Q: What does DFT (PBEsol) give for Ru2AgNi (P4mm)?
A: The elastic stiffness constant C13 is 174.7 GPa, the elastic stiffness constant C33 is 278.3 GPa, the elastic stiffness constant C44 is 115.7 GPa, the orientationally averaged unscreened plasma frequency is 5.795 eV, the Drude plasma frequency for light polarized in the basal plane is 6.367 eV and the c-axis Drude plasma frequency is 4.433 eV.

Task: estimate the DFT (PBEsol) result for InGaAl3P5 (R3m).
Answer: elastic stiffness constant C13 44.11 GPa, elastic stiffness constant C33 160.6 GPa, elastic stiffness constant C44 38.24 GPa, Voigt-Reuss-Hill Poisson ratio ν_VRH 0.274, empirically estimated Vickers hardness 6.567 GPa and polycrystalline longitudinal sound velocity 6.531 km/s

Task: estimate the GFN1-xTB (tight binding) result for B2PN (P-4m2).
Answer: elastic stiffness constant C13 135.2 GPa, elastic stiffness constant C33 456.6 GPa, elastic stiffness constant C44 220.4 GPa, Voigt-Reuss-Hill Poisson ratio ν_VRH 0.181, empirically estimated Vickers hardness 28.81 GPa and polycrystalline longitudinal sound velocity 12.53 km/s

Task: estimate the DFT (PBEsol) result for Sr3Sc2O6 (I4/mmm).
Answer: elastic stiffness constant C13 64.77 GPa, elastic stiffness constant C33 184.8 GPa, elastic stiffness constant C44 48.08 GPa, Voigt-Reuss-Hill Poisson ratio ν_VRH 0.296, polycrystalline longitudinal sound velocity 6.293 km/s and isotropic aggregate VS 3.385 km/s

Q: What does DFT (PBEsol) give for SnHg4Se5 (I-4)?
A: The elastic stiffness constant C13 is 43.33 GPa, the elastic stiffness constant C33 is 56.32 GPa, the elastic stiffness constant C44 is 0.64 GPa, the Voigt-Reuss-Hill Poisson ratio ν_VRH is 0.478, the polycrystalline longitudinal sound velocity is 2.584 km/s and the isotropic aggregate VS is 0.532 km/s.

Task: estimate the DFT (PBEsol) result for CaRh2O6 (P-31m).
Answer: elastic stiffness constant C13 66.74 GPa, elastic stiffness constant C33 87.41 GPa, elastic stiffness constant C44 43.47 GPa, max. atomic spin moment ms 0.447 μB, Voigt-Reuss-Hill Poisson ratio ν_VRH 0.316 and polycrystalline longitudinal sound velocity 5.550 km/s

Task: estimate the DFT (PBEsol) result for MgAg2SnS4 (P-42m).
Answer: elastic stiffness constant C13 54.56 GPa, elastic stiffness constant C33 74.83 GPa, elastic stiffness constant C44 22.05 GPa, Voigt-Reuss-Hill Poisson ratio ν_VRH 0.383, polycrystalline longitudinal sound velocity 4.332 km/s and isotropic aggregate VS 1.888 km/s

Task: estimate the BEEF-vdW result for HfSiS4 (I4_1/amd).
Answer: elastic stiffness constant C13 59.65 GPa, elastic stiffness constant C33 222.5 GPa, elastic stiffness constant C44 49.62 GPa, Voigt-Reuss-Hill Poisson ratio ν_VRH 0.281, polycrystalline longitudinal sound velocity 5.706 km/s and isotropic aggregate VS 3.151 km/s

Q: What does DFT (PBEsol) give for Ni2CuIn (I4/mmm)?
A: The elastic stiffness constant C13 is 148.2 GPa, the elastic stiffness constant C33 is 202.7 GPa, the elastic stiffness constant C44 is 93.26 GPa, the orientationally averaged unscreened plasma frequency is 5.984 eV, the Drude plasma frequency for light polarized in the basal plane is 5.119 eV and the c-axis Drude plasma frequency is 7.417 eV.

Q: What does DFT (PBEsol) give for Al5As4Sb (R3m)?
A: The elastic stiffness constant C13 is 35.66 GPa, the elastic stiffness constant C33 is 132.6 GPa, the elastic stiffness constant C44 is 32.09 GPa, the Voigt-Reuss-Hill Poisson ratio ν_VRH is 0.269, the empirically estimated Vickers hardness is 5.544 GPa and the polycrystalline longitudinal sound velocity is 5.498 km/s.

Q: What does rVV10 give for Mn3VSe8 (P-3m1)?
A: The elastic stiffness constant C13 is 26.47 GPa, the elastic stiffness constant C33 is 41.68 GPa, the elastic stiffness constant C44 is 12.73 GPa, the largest normal-mode wavenumber at the simulation cell's Brillouin-zone center is 263.7 cm^-1, the max. atomic spin moment ms is 3.018 μB and the E_mix (ref. MnSe2 and VSe2, both P-3m1) is 9.105 meV atom⁻¹.

Task: estimate the DFT (PBEsol) result for AgZn2GaS4 (I-42m).
Answer: elastic stiffness constant C13 64.62 GPa, elastic stiffness constant C33 96.89 GPa, elastic stiffness constant C44 38.35 GPa, Voigt-Reuss-Hill Poisson ratio ν_VRH 0.335, polycrystalline longitudinal sound velocity 5.022 km/s and isotropic aggregate VS 2.499 km/s

Q: What does DFT (PBEsol) give for Al3AsSb2 (P-4m2)?
A: The elastic stiffness constant C13 is 44.23 GPa, the elastic stiffness constant C33 is 86.73 GPa, the elastic stiffness constant C44 is 40.10 GPa, the Voigt-Reuss-Hill Poisson ratio ν_VRH is 0.272, the empirically estimated Vickers hardness is 4.781 GPa and the polycrystalline longitudinal sound velocity is 4.964 km/s.

Task: estimate the DFT (PBEsol) result for ScPtCd (I4mm).
Answer: elastic stiffness constant C13 85.56 GPa, elastic stiffness constant C33 163.5 GPa, elastic stiffness constant C44 61.43 GPa, orientationally averaged unscreened plasma frequency 3.875 eV, Drude plasma frequency for light polarized in the basal plane 4.405 eV and c-axis Drude plasma frequency 2.498 eV

Task: estimate the DFT (r2SCAN) result for PbCdSTe (R3m).
Answer: elastic stiffness constant C13 9.02 GPa, elastic stiffness constant C33 24.99 GPa, elastic stiffness constant C44 13.64 GPa, Voigt-Reuss-Hill Poisson ratio ν_VRH 0.345, polycrystalline longitudinal sound velocity 2.507 km/s and isotropic aggregate VS 1.221 km/s

Q: What does DFT (PBEsol) give for AgCu2VSe4 (P-42m)?
A: The elastic stiffness constant C13 is 17.44 GPa, the elastic stiffness constant C33 is 63.91 GPa, the elastic stiffness constant C44 is 11.72 GPa, the Voigt-Reuss-Hill Poisson ratio ν_VRH is 0.286, the polycrystalline longitudinal sound velocity is 3.277 km/s and the isotropic aggregate VS is 1.795 km/s.

Q: What does DFT (PBEsol) give for ZrPtPdZn (I-4m2)?
A: The elastic stiffness constant C13 is 161.9 GPa, the elastic stiffness constant C33 is 263.8 GPa, the elastic stiffness constant C44 is 67.94 GPa, the orientationally averaged unscreened plasma frequency is 2.101 eV, the Drude plasma frequency for light polarized in the basal plane is 2.453 eV and the ⟨ρλ⟩ (orientational average) is 43.29 10⁻¹⁶ Ω m².

Q: What does DFT (PBEsol) give for CoCu2 (P-62m)?
A: The elastic stiffness constant C13 is 101.2 GPa, the elastic stiffness constant C33 is 358.3 GPa, the elastic stiffness constant C44 is 15.61 GPa, the max. atomic spin moment ms is 1.555 μB and the Voigt-Reuss-Hill Poisson ratio ν_VRH is 0.387.

Task: estimate the hybrid DFT (HSE06) result for MoPt2Ag (P4/mmm).
Answer: elastic stiffness constant C13 150.5 GPa, elastic stiffness constant C33 275.8 GPa, elastic stiffness constant C44 92.48 GPa, Voigt-Reuss-Hill Poisson ratio ν_VRH 0.303, polycrystalline longitudinal sound velocity 4.529 km/s and isotropic aggregate VS 2.406 km/s

Task: estimate the GFN1-xTB (tight binding) result for B7NP6 (R3).
Answer: elastic stiffness constant C13 64.45 GPa, elastic stiffness constant C33 427.2 GPa, elastic stiffness constant C44 138.3 GPa, Voigt-Reuss-Hill Poisson ratio ν_VRH 0.175, empirically estimated Vickers hardness 22.81 GPa and polycrystalline longitudinal sound velocity 11.32 km/s

Q: What does DFT (PBEsol) give for Rb3CdH5 (I4/mcm)?
A: The elastic stiffness constant C13 is 10.68 GPa, the elastic stiffness constant C33 is 31.47 GPa, the elastic stiffness constant C44 is 12.97 GPa, the Voigt-Reuss-Hill Poisson ratio ν_VRH is 0.219, the polycrystalline longitudinal sound velocity is 2.948 km/s and the isotropic aggregate VS is 1.769 km/s.

Task: estimate the vdW-DF result for TaCu (P-6m2).
Answer: elastic stiffness constant C13 71.32 GPa, elastic stiffness constant C33 263.2 GPa, elastic stiffness constant C44 40.54 GPa, Voigt-Reuss-Hill Poisson ratio ν_VRH 0.364, polycrystalline longitudinal sound velocity 4.065 km/s and isotropic aggregate VS 1.881 km/s

Q: What does DFT (LDA) give for RbLi2ScAs2 (P-3m1)?
A: The elastic stiffness constant C13 is 25.50 GPa, the elastic stiffness constant C33 is 62.29 GPa, the elastic stiffness constant C44 is 23.80 GPa, the Voigt-Reuss-Hill Poisson ratio ν_VRH is 0.228, the polycrystalline longitudinal sound velocity is 4.571 km/s and the isotropic aggregate VS is 2.712 km/s.

Task: estimate the hybrid DFT (HSE06) result for HfPtAg (I4mm).
Answer: elastic stiffness constant C13 102.8 GPa, elastic stiffness constant C33 241.1 GPa, elastic stiffness constant C44 75.24 GPa and Voigt-Reuss-Hill Poisson ratio ν_VRH 0.311